DFT results

amorphous Ga₂O₃ (a-Ga₂O₃), Ga atom (neighbours O at 1.80, 1.84 and 1.90 Å; nearest metal Ga at 2.61 Å; 3.78 Å from the defect) at an O vacancy holding one H (charge 0; as H on metal; the missing O was bonded to 3 Ga; nearest metals Ga at 1.7 Å, Ga at 1.8 Å, Ga at 2.4 Å, Ga at 3.0 Å and Ga at 3.2 Å) | r2SCAN meta-GGA (remark: not checked against measurements; a learned potential made the glass; this method's Ga and In couplings were 30 to 70% too small in two measured radicals; the isotropic part lacks core polarization; this form is never the stable one in HSE06) | A_iso(⁶⁹Ga): 1170 MHz | ⁶⁹Ga principal hyperfine coupling (smallest in magnitude): 1107 MHz | principal value of A(⁶⁹Ga) with the second-largest magnitude: 1114 MHz | largest-magnitude principal value of the ⁶⁹Ga hyperfine tensor: 1290 MHz
amorphous InGaZnO₄ cooled from the melt at 3 K/ps, Ga atom (neighbours O at 1.81, 1.86, 1.88 and 1.90 Å; H at 2.10 Å; nearest metal Zn at 2.97 Å; 2.1 Å from the defect) at interstitial H (charge 0; as H on metal; nearest metals Zn at 1.7 Å, Ga at 2.1 Å, Zn at 2.8 Å, Ga at 3.2 Å and In at 3.4 Å) | HSE06 on r2SCAN geometries (remark: a learned potential made the glass; this method's Ga and In couplings were 30 to 70% too small in two measured radicals; the isotropic part lacks core polarization; this form is never the stable one in HSE06) | A_iso(⁶⁹Ga): -108 MHz | ⁶⁹Ga principal hyperfine coupling (smallest in magnitude): -104 MHz | principal value of A(⁶⁹Ga) with the second-largest magnitude: -109 MHz | largest-magnitude principal value of the ⁶⁹Ga hyperfine tensor: -111 MHz